Compound  Space group  Theory  Result
tetragonal Zr4NbFe5  P4/mmm  r²SCAN  largest spin magnetic moment in an atom-centered sphere 1.68 μB
Fe3CoPt12  P4/mmm  r²SCAN  largest spin magnetic moment in an atom-centered sphere 3.61 μB
orthorhombic Y2CrB6  Pbam  r²SCAN  largest spin magnetic moment in an atom-centered sphere 1.95 μB; energy of the lowest competing magnetic order relative to the lowest altermagnetic order -28 meV per magnetic atom
RbNpTaO6  Imma  r2SCAN+U  largest spin magnetic moment in an atom-centered sphere 1.05 μB; energy of the lowest competing magnetic order relative to the lowest altermagnetic order -1.3 meV per magnetic atom
tetragonal Mn2GaO4  P4122  r2SCAN+U  largest spin magnetic moment in an atom-centered sphere 4.01 μB; energy of the lowest competing magnetic order relative to the lowest altermagnetic order -2.3 meV per magnetic atom
rhombohedral La3Fe7B2  R-3m  r²SCAN  largest spin magnetic moment in an atom-centered sphere 2.72 μB